W3Ag (P2/m)
functional: DFT (PBE)
volume: 16.4 Å³ per atom

Al3PAs2 (Imm2), at 6 GPa
functional: mBJ
calculated smallest direct gap: 2.208 eV